Computed values

[DFT (PBEsol)] clean Si(001)-(2×1) surface, band of the twist of SiH2 bonded to C and Ge (mixed with the rock of CH3 bonded to Si; one mode per cell) at the reacting site after the step SiH3CH3(g) → SiH2CH3* + H* (at neighbouring atoms of two dimers in one row (bare Ge and bare Ge)), simulation cell of 2.4 nm² (remark: the product may have lower forms): harmonic wavenumber = 573 cm-1
[r²SCAN-D4//ωB97X-D3(BJ)] product complex of the gas-phase silylation Cu(iPr-amd) + Si2H6 → Cu(SiH3) + SiH3N(C(CH3)(NCH(CH3)2))(CH(CH3)2), singlet; iPr-amd: N,N'-diisopropylacetamidinate (remark: not checked against measurements): enthalpy at 298 K relative to the separated reactants = -189.0 kJ/mol
[PBEsol ΔSCF on HSE06 geometries] Si2N2O on Si(001), N atom (bonded to 3 Si at 1.67 to 1.80 Å; 4.6 Å into the amorphous Si2N2O from the interface) in a stack (remark: atoms' shifts narrowly missed their lab check; one small model of the interface): core-level N 1s binding-energy shift (relative to the mean line inside the amorphous Si2N2O) = 0.37 eV, initial-state part of the N 1s shift (relative to the mean line inside the amorphous Si2N2O) = 0.28 eV, final-state (screening) part of the N 1s shift (relative to the mean line inside the amorphous Si2N2O) = 0.09 eV
[HISS] zinc blende GeSi in F-43m, Sb(Si)-Hᵢ pair, ordered-alloy cell, spin magnetization 0 μB with defect charge +2 and 1 μB with defect charge +1, defect charge +1 taken in a metastable atomic arrangement (remark: one charge is never the lowest (negative U); the pair isn't bound at some charges; this method missed its lab check): transition level above valence band (+2/+1) = 0.76 eV, transition level below conduction band (+2/+1) = 0.59 eV